DFT results

With PBE0-D3(BJ), we obtain for the gas-phase reaction WHF5 → WF5 + H a W-L bond length in the reactant (L = leaving ligand, bound through H) of 1.683 Å, a Σ(Wiberg-Mayer bond orders) to the leaving ligand of 0.82, a relaxed force constant of the bond that breaks of 251 N/m, a q_Bader(leaving ligand) in the reactant of -0.22 e and a vertical bond dissociation energy, electronic energy only of 265 kJ mol⁻¹.